When polar o-Hf₀.₅Zr₀.₅O₂(001) (space group Pca2_1) between HfN(001) electrodes in short circuit (8 cation planes thick, ordered alloy, rock-salt HfN strained to fit the film, abrupt single-domain model, polarization counted from cubic fluorite, at the interface that the polarization points toward) is calculated with r2SCAN+rVV10 (remark: not checked against measurements; the film became distorted at an interface), the area-normalized count of contacts between Hf in the film and Hf in the electrode is 15.1 per nm², the minimum Hf–Hf contact distance across the film/electrode interface is 3.21 Å and the average Hf(film)–Hf(electrode) contact distance is 3.51 Å.
When one impact of a neutral 50 eV Ar atom on bare α-Al2O3(0001) (incident along the normal, aimed at a point 0.1 Å from the highest Al atom, on a line that passes 0.10 Å from Al at the top and 1.61 Å from O 0.1 Å below the top, slab at 0 K, depths below the host's highest atom, negative above it) is calculated with r2SCAN molecular dynamics (remark: one trajectory, not a mean), the instantaneous slab kinetic energy (t = 0.8 fs) is 0.00 eV, the instantaneous slab kinetic energy (t = 5 fs) is 0.00 eV, the instantaneous slab kinetic energy (t = 9.2 fs) is 0.00 eV, the instantaneous slab kinetic energy (t = 13.4 fs) is 0.01 eV, the instantaneous slab kinetic energy (t = 18.5 fs) is 6.28 eV and the instantaneous slab kinetic energy (t = 19.4 fs) is 12.59 eV.
When Pt on Si's site next to S on Si's site in diamond cubic Si in Fd-3m (charge 0, spin 1, about C3v symmetry, nucleus: Si with 4 Si at 2.35 to 2.36 Å, 6.05 Å from the atom with the most spin, mean of 3 alike) is calculated with PBEsol on HSE06 geometries (remark: the ground state is unsure; a mean over unlike nuclei or directions; not a gapped ground state in this method; sensitive to the k-mesh), the atomic spin population (Voronoi partitioning) is 0.009 electrons.
We ran r2SCAN+rVV10 on the removal of one surface atom as GeCl2(g) on Si0.5Ge0.5(100)-(2×1), with one Cl on each dimer atom, after adsorbing 13.1 O per nm² (1.23 nm² cell) (remark: not checked against measurements; a rebuilt layer, which a real surface needn't reach; an upper bound; one random arrangement of the alloy) and found that its E_removal (easiest site found, any ligands from the surface) is 2.17 eV.
We ran r2SCAN ΔSCF on Sb on Ge's site next to Si on Ge's site in diamond-cubic Ge in Fd-3m (at the measured lattice, charge +1, atom: Sb with 1 Si at 2.58 Å and 3 Ge at 2.63 Å, part of the defect) (remark: such values missed their lab check, which had only other elements; one k-point can split like atoms by about 0.3 eV) and found that its Sb 3d core-level binding energy shift relative to substitutional Sb on the Ge site in charge state +1 is 0.04 eV, its Sb 3d initial-state CLS vs. Sb_Ge (q = +1) is 0.02 eV and its Sb 3d XPS shift due to final-state effects (referenced to antimony substituting for germanium in the +1 charge state) is 0.02 eV.
When the reaction Ga-O + NH3 → Ga-NH2 + H-O of one molecule with one Ga-O bond in amorphous InGaZnO4 (at one 1.84 Å bond picked as typical, with the attacked Ga bonded to 4 O, and the leaving O to 2 Ga and 1 Zn at angles of 111° and 113° to the bond) is calculated with r2SCAN+rVV10 (remark: barely checked against measurements; a learned potential made the glass; other bonds change too; probably about 0.2 eV too low, to judge by coupled cluster on molecules; the search is unsure in glasses with a metal; includes the molecule's move from another atom, where it may react more easily; the attacked bond doesn't fully break), the E_act with respect to the molecule's most favorable state next to the bond is 1.54 eV.
When the reaction O-Si(OEt)3* + O3 → O-Si(OEt)2(OCHMe-OOOH)* (oxidant's insertion; following O-H* + Si(OEt)4 → O-Si(OEt)3* + EtOH; the grafted Si is bonded to one O of the surface) on SiO₂(101) surface (α-cristobalite) bearing 4.9 OH/nm² as single silanols (1.63 nm² cell) is calculated with r2SCAN+rVV10 (remark: not checked against measurements), the precursor-state adsorption energy before reaction (negative = bound) is -0.35 eV and the product energy referenced to the separated reactants is -2.59 eV.
We ran RPBE//r2SCAN+rVV10 on the reaction N-H* + Ti(OiPr)4 → N-Ti(OiPr)3* + iPrOH (first ligand exchange) on AlN(10-10) terminated by Al–NH₂ and N–H groups (one per surface Al and N, respectively) (0.93 nm² cell) (remark: r2SCAN+rVV10 missed its lab check on barriers; crowded by its periodic images) and found that its reaction barrier with respect to the adsorbed initial state is 2.04 eV, its E(TS) − E(separated reactants) is 2.63 eV and its activation barrier for the reverse reaction, starting from the adsorbed products is 0.17 eV.
When the band of the symmetric Ga-C stretch of CH3 bonded to Ga (one mode per cell) at the reacting site after the step GaMe3 → GaMe2* + Me* on pristine Ru(0001) slab (1.0 nm² cell) is calculated with rev-vdW-DF2 (remark: the product may have lower forms), the average length of the bonds undergoing the stretching vibration is 2.007 Å.
When the FeBr(CO)₂⁺ + Br + 2e⁻ channel in electron ionization of gaseous FeBr₂(CO)₂ is calculated with CCSD(T)//ωB97X-D3(BJ) (remark: not checked against measurements), the thermodynamic threshold energy at 0 K is 10.59 eV.
When a recoiling N atom in Si2N2O (sinoite structure, axes c < b < a, bonded to 3 Si, 200-atom cell at 0 K, kicked about 3° off [001], 63° from pointing at a bonded neighbour, on a line that passes 0.2 Å from the N atom 4.8 Å ahead, one trajectory after a recoil of 61.6 eV) is calculated with r2SCAN molecular dynamics, the kinetic energy of the primary knock-on atom at 25.85 fs is 6.40 eV, the kinetic energy of the primary knock-on atom at 39.23 fs is 3.76 eV, the kinetic energy of the primary knock-on atom at 57.89 fs is 2.20 eV, the kinetic energy of the primary knock-on atom at 87.37 fs is 0.40 eV, the kinetic energy of the primary knock-on atom at 129.7 fs is 0.66 eV and the kinetic energy of the primary knock-on atom at 195.41 fs is 0.13 eV.
When As on S's site in Zn4SeS3 in P-43m (an ordered alloy) is calculated with DFT-HSE06 (remark: a charge may not be stable; the host's gap may be too narrow; not checked against measurements), the (+2/+1) CTL above the VBM is 0.06 eV and the (+2/+1) CTL below the CBM is 2.97 eV.
We ran r2SCAN+rVV10//rev-vdW-DF2 on AlCl3 adsorbed on Al-terminated RuAl(100) precovered with 2.5 Me-amd per nm² (1.61 nm² cell, Me-amd: N,N'-dimethylacetamidinate) (remark: the same calculation in rev-vdW-DF2 missed its lab check on clean surfaces; the layer rearranges into a higher form than its reference, and a lower one may exist) and found that its adsorbate binding energy (negative = attractive) is -2.59 eV.
We ran RPBE at r2SCAN's lattice on the beryllium-vacancy pair (Be_Ga–Va_O) in monoclinic Ga₂O₃ (charge +1, at a 4-fold site of Ga and a 3-fold site of O, Cs symmetry, local vibrational mode: the highest of 2) (remark: its lab check passed, but had no case like this) and found that its mode frequency (harmonic) is 953 cm^-1.
We ran ωB97M-V/SMD//B3LYP-D4 on the intermediate in the aqueous oxidation of the Ge-Si bond of GeH3-SiH3 (a cluster model of SiGe) by H2O2 with HF (3 further explicit waters, etchant at 1 mol/L, its parts already together, multistep oxidation; at this point: with the bond whole) and found that its Ge–Si(leaving group) Wiberg bond index is 0.91, its charge of the central Ge in Knizia's intrinsic atomic orbital scheme is 0.16 e and its IAO atomic charge on the departing Si atom is 0.57 e.
We ran r2SCAN+rVV10//rev-vdW-DF2 on CCHCH₂CHCCHCHC* → CCHCHCHCCHCHC* + H* on Pt(111) (remark: the same calculation in rev-vdW-DF2 missed its lab check) and found that its activation barrier relative to the adsorbed reactant is 1.13 eV.
We ran HISS on Au on Hf's site in HfZrO4 in Pc (net spin 0 μB at charge +1 and 1 μB at charge 0) (remark: such values missed their lab check) and found that its emission FWHM at 0 K for electron capture in charge state +1 is 0.60 eV.
When gaseous Se(tBu)2 (name: bis(tert-butyl)selenium) is calculated with ωB97X-D3(BJ), the ZPE correction is 6.695 eV.
When gaseous GeClBr2 (name: dibromochlorogermyl radical) is calculated with binary-encounter-Bethe (BEB) theory on G0W0 levels//ωB97X-D3(BJ) (remark: not checked against measurements), the total EI cross section (10 eV) is 0.0578 Å², the total EI cross section (12 eV) is 0.590 Å², the total EI cross section (15 eV) is 3.09 Å², the total EI cross section (20 eV) is 7.06 Å², the total EI cross section (30 eV) is 11.9 Å² and the total EI cross section (50 eV) is 15.0 Å².
We ran r2SCAN+rVV10 on the removal of one surface atom as SiI4(g) on 4H polytype SiC(11-20), adsorbed I coverage 7.5 nm⁻² on the initially clean surface (1.07 nm² cell) (remark: not checked against measurements; an upper bound) and found that its E_removal (easiest site found, any ligands from the surface) is 3.29 eV.
When an O atom (bonded to 1 In and 2 Ga; 3.06 Å from the defect) at an O vacancy (charge 0; the missing O was bonded to 2 In and 1 Ga; nearest metals In at 1.6 Å, Ga at 1.8 Å, In at 2.7 Å, Ga at 3.0 Å and Ga at 3.3 Å) in a-In-Ga-O (cation ratio In:Ga = 1:2) is calculated with HSE06 on r2SCAN geometries (remark: such values missed their lab check; a learned potential made the glass), the ¹⁷O quadrupolar coupling constant C_Q is 4.67 MHz.
When Li migration by the vacancy mechanism in OsAl in Pm-3m (on Os's site, paired with a vacancy of Os, rich limits set by the pure elements or spontaneous vacancies, ignoring other compounds) is calculated with PBEsol on r2SCAN geometries (remark: the same calculation in r2SCAN missed its lab check; an upper bound; diffusion in real samples may be far faster), the Ea for diffusion, equilibrium cv, Os-rich is 4.14 eV and the Ea for diffusion, equilibrium cv, Al-rich is 3.43 eV.
When planar-constrained hexagonal h-ZnS with 4.17% of the cations replaced by Cd (stress-free, one quasi-random Zn46Cd2S48 cell) is calculated with DFT (LDA) (remark: not checked against measurements), the E − Ewz is 354.6 meV per formula unit.
We ran DFT-r2SCAN on Si_Hf at the (-111) twin boundary in monoclinic HfO₂ (most stable site, charge 0, one solute atom per 1.32 nm²) and found that its shortest Si–O interatomic distance involving the solute is 1.63 Å, its Q_Bader(Si solute) is 3.30 e and its Voronoi atomic volume of segregated Si is 7.6 Å³.
We ran rev-vdW-DF2 on an ordered monolayer of the phosphonic acid C6H2F5O3P (R-PO(OH)2 → RPO3H* + ½ H2, R = pentafluorophenyl) on bare Ag(111) (3.97 molecules per nm², 2 per cell) (remark: not checked against measurements) and found that its reaction energy per molecule relative to the uncoated surface and gas-phase molecules (negative = favorable) is -1.48 eV, its grafting energy per unit area from the vapour onto the ungrafted surface (negative = favourable) is -5.9 eV/nm² and its work function of the surface without the monolayer is 4.80 eV.
When the reaction Hf(OCH3)2* + 2 F* → Hf vacancy + HfF2(OCH3)2(g) at a top Hf atom (originally bonded to 6 F) on HfF4(-111) (1.78 nm² cell) is calculated with ωB97M-V//r2SCAN+rVV10 (remark: not checked against measurements; a state may be metastable), the energy change on desorption of the etch product is 3.44 eV.
When magnesium incorporated on the titanium sublattice (Mg_Ti) in anatase O₂Ti (net spin 2 μB at charge +2 and 1 μB at charge +1) is calculated with DFT-HSE06 (remark: the same atoms are lower as another defect; such values missed their lab check), the relaxation energy in charge state +2, from the equilibrium geometry of charge state +1 is 0.83 eV, the Huang–Rhys factor in charge state +2, starting from the geometry of charge state +1 is 17, the effective harmonic phonon energy of the q = +2 potential energy curve in the +2/+1 configuration coordinate diagram is 40 meV, the relaxation energy in charge state +1, from the equilibrium geometry of charge state +2 is 1.43 eV, the Huang–Rhys factor in charge state +1, starting from the geometry of charge state +2 is 28 and the effective harmonic phonon energy of the q = +1 potential energy curve in the +2/+1 configuration coordinate diagram is 47 meV.
We ran BEEF-vdW on rescaled rev-vdW-DF2 geometries on H in-diffusion at Si-terminated PtSi(011) (axes b < a < c, the most weakly bound atom of an adsorbed layer of 10.1 H atoms/nm² (8 per cell), with the others left on the surface, from its most stable site on the surface to that up to 2.37 Å deep) (remark: not checked against measurements; metastable, as a structure with two adatoms bonded lies lower) and found that its overall electronic energy barrier (w/o ZPVE) is 1.37 eV.
When the intermediate in the aqueous cleavage of the Al-N bond of AlCl2(H2O)-NHAl(OH)2(H2O) (a cluster model of AlN) by H2O2 (keeping its O-O bond) (3 further explicit waters, etchant at 1 mol/L, a path on which the metal first binds the new group; at this point: with the bond whole and a new group other than water on the metal) is calculated with B3LYP-D4/C-PCM, the Al(central)–N(leaving) bond length is 1.982 Å.
We ran PBE0-D3(BJ)//ωB97X-D3(BJ) on the gas-phase protolysis SiH(N(CH3)2)3 + HCl → SiCl(N(CH3)2)3 + H2 (remark: the same calculation in ωB97M-V missed its lab check on activation energies) and found that its Δ‡H at 298 K (singlet PES, referenced to separated reactants) is 98.9 kJ mol⁻¹.
We ran binary-encounter-Bethe (BEB) theory on G0W0 levels//ωB97X-D3(BJ) on gaseous AlH2(NHtBu) (name: (tert-butylamido)dihydridoaluminium) (remark: not checked against measurements) and found that its electron energy at the peak of the ionisation cross section is 70 eV.
We ran ωB97M-V/C-PCM//B3LYP-D4 on the aqueous cleavage of the W-O bond of WO2(OH)-OWO2OH (a cluster model of WO3) by OH⁻ (4 further explicit waters, etchant at 1 mol/L, hydrolysis) (remark: this method missed its lab check; the metal has fewer neighbors than in many solids, so may react far more easily than its film; the metal may hold too few waters; ωB97M-V's barriers on metals are below measured ones; forms with a further bridge, which can be much lower, were left out) and found that its effective activation Gibbs energy at 25 °C (maximum rise above the lowest preceding minimum, reactants included) is 34.4 kJ mol⁻¹ and its decadic logarithm of the Eyring–Polanyi rate per bond in s⁻¹ at 25 °C with etchant at 1 mol dm⁻³ is 6.8.